Task: estimate the r2SCAN+rVV10 result for dichlorodimethylsilane adsorbed on bare TiN(100) surface (simulation cell cross-section 1.16 nm²).
Answer: closest approach of the molecule's Si to any surface N atom 1.75 Å, closest approach of the molecule's Cl to any surface Ti atom 2.51 Å, maximum Si-Cl bond strain in the molecule on adsorption 18 % and net charge of the adsorbed molecule by Bader charge analysis -0.01 e